Calculated properties

- wurtzite ZnO [P63mc], Cu on Zn's site next to a vacancy of O, charge +2, spin 1/2, about Cs symmetry, nucleus: Cu with 3 O at 1.85 to 1.89 Å, part of the defect and with the most spin: PBEsol on HSE06 geometries (remark: transition-metal guests' couplings missed their lab check; much of the isotropic part may be the PAW potential's error; the orbital term is left out, and may be large) copper-63 isotropic hyperfine parameter -136 MHz
- zinc-blende SiGe, Cu at an interstitial site (Cu_i), an ordered alloy, charge 0, spin 1/2, about Td symmetry, nucleus: Cu with 4 Si at 2.45 Å and 6 Ge at 2.80 to 2.81 Å, part of the defect and with the most spin: PBEsol on HSE06 geometries (remark: transition-metal guests' couplings missed their lab check; probably depends on the cell's size) copper-63 isotropic hyperfine parameter 1566 MHz, anisotropic part (A∥ − A_iso)/2 of the ⁶³Cu hyperfine interaction 0.00 MHz
- wurtzite GaN [P63mc], Cu-for-Ga substitution (CuGa), charge 0, spin 1, about Cs symmetry, nucleus: Cu with 4 N at 1.96 to 1.99 Å, part of the defect and with the most spin: HSE06 (remark: transition-metal guests' couplings missed their lab check; much of the isotropic part may be the PAW potential's error; the orbital term is left out, and may be large) copper-63 isotropic hyperfine parameter -244 MHz